DFT results

| Formula | Case | Theory | Remark | ΔH_rxn(298 K) [eV] |
|---|---|---|---|---|
| the reaction IrH(PF3)4(g) + 1/6 CH3CH(CH3)OH(g) → Ir(s) + 4 PF3(g) + 1/2 CH4(g) + 1/6 H2O(g) | - | ωB97M(2) with measured sublimation enthalpies | the same calculation in ωB97M-V missed its lab check | 2.74 |
| deposition of MoSi2(s) from MoCl4(g) and 12 SiHCl3(g), releasing 10 SiCl4(g) and 6 H2(g) | - | ωB97M(2) with measured sublimation enthalpies and rev-vdW-DF2's formation energy of the solid | the same calculation in ωB97M-V missed its lab check | -4.85 |
| reaction Ru(MeCp)2(g) + 24 O3(g) → Ru(s) + 12 CO2(g) + 7 H2(g) + 24 O2(g) | - | CCSD(T) with measured sublimation enthalpies | - | -86.25 |
| the reaction Rh(CH2CHCHCH2)Cp(g) + 19 O3(g) → Rh(s) + 9 CO2(g) + 9/2 H2(g) + 19 O2(g) + H2O(g) | - | ωB97M-V with measured sublimation enthalpies | this method missed its lab check | -77.21 |
| the reaction MoO2(acac)2(g) + 4/3 AlH3(N(CH3)3)(g) → Mo(s) + 4/3 AlH2(acac)(g) + 4/3 N(CH3)3(g) + 10/3 CO(g) + 3 H2(g) | acac: acetylacetonate | ωB97M-V with measured sublimation enthalpies | this method missed its lab check | 1.47 |
| reaction Ni(CH2CHCH2)Cp(g) + 6 SiH2I2(g) → NiSi2(s) + CpH(g) + 4 SiHI3(g) + CH3CHCH2(g) + 3 H2(g) | - | CCSD(T) with measured sublimation enthalpies and rev-vdW-DF2's formation energy of the solid | - | -2.11 |
| reaction [Al(N(CH3)2)3]2(g) + Ti(N(CH3)2)2Cl2(g) → TiAl(s) + Al(N(CH3)2)Cl2(g) + 1/2 HN(CH3)2(g) + 13/2 CH3NCH2(g) + 3 H2(g) | - | ωB97M-V with measured sublimation enthalpies and rev-vdW-DF2's formation energy of the solid | this method missed its lab check | 10.56 |
| reaction 3 Ir(C2H4)2Cp(g) + 10 SiH3Cl(g) → Ir3Si5(s) + 3 CpH(g) + 5 SiCl2(g) + 6 C2H4(g) + 27/2 H2(g) | - | ωB97M-V with measured sublimation enthalpies and rev-vdW-DF2's formation energy of the solid | this method missed its lab check | 1.52 |
| reaction 2 Ru(dmbd)(CO)3(g) + 3 SiH3CH3(g) → Ru2Si3(s) + 15/2 C2H2(g) + 6 CO(g) + 23/2 H2(g) | dmbd: 2,3-dimethylbutadiene | ωB97M-V with measured sublimation enthalpies and rev-vdW-DF2's formation energy of the solid | this method missed its lab check | 18.76 |
| reaction Sc(MeCp)3(g) + 3 AlH3(N(CH3)3)(g) → Al3Sc(s) + 3 cyclo[C(CH2)CHCHCHCH](g) + 3 N(CH3)3(g) + 6 H2(g) | - | ωB97M(2) with measured sublimation enthalpies and rev-vdW-DF2's formation energy of the solid | the same calculation in ωB97M-V missed its lab check | 5.98 |
| reaction Ru(Me-amd)2(CO)2(g) + SiH3N(CH3)2(g) → RuSi(s) + 2 CH3NCCH2(g) + CH3NCH2(g) + 2 HCN(g) + 2 CO(g) + 5 H2(g) | Me-amd: N,N'-dimethylacetamidinate | CCSD(T) with measured sublimation enthalpies and rev-vdW-DF2's formation energy of the solid | - | 6.97 |